Calculated properties

formula; space group; functional; remark; highest zone-center phonon frequency [cm⁻¹]
W3Te5Se; Cm, no. 8; r²SCAN+rVV10; without LO-TO splitting; 261
CsKSeS; P3m1, no. 156; GGA-PBEsol; without LO-TO splitting; 365